First-principles data

According to CCSD(T)//ωB97X-D3(BJ), the gas-phase formation of SiI₄ and HCl from SiClI₃ and HI by protonolysis has a reaction enthalpy at 298 K of 9.1 kJ/mol.